[r2SCAN] Au2AgAl [No. 123]: density of electronic states g(E) within roughly 0.2 eV on either side of the Fermi level = 0.249 states/eV per atom, Fermi velocity averaged over the Fermi surface = 11.31 10⁵ m/s, ħω_p (directional average) = 7.814 eV, Drude plasma frequency for light polarized in the basal plane = 8.162 eV, intraband plasma frequency ωp (E ∥ c) = 7.065 eV, directionally averaged resistivity–mean free path product = 10.36 10⁻¹⁶ Ω m²
[optB86b-vdW] TiPS [No. 129], cell parameters taken from ZrPS: density of electronic states g(E) within roughly 0.2 eV on either side of the Fermi level = 0.558 states/eV per atom